Simulation summary

Crystal & System & Method & Remark & Energy relative to AbA BaaB stacking [meV per unit cell] & Interlayer spacing d (between the facing atomic planes) [Å] & Electrostatic potential step Δφ across the slab (vacuum above minus below) [mV] \\
\hline
bilayer of GaSe-type Ga2SSe (S-Ga-Ga-Se from the bottom) on H-MoTe2 with its upper layer shifted 1/6 of the cell's long diagonal from AbA AccA stacking & sites lettered from the bottom, anions in capitals, strained to a common lattice, AbA BaaB is at 1/3 & r²SCAN+rVV10 & not checked against measurements & 45.30 & 3.759 & 244.7 \\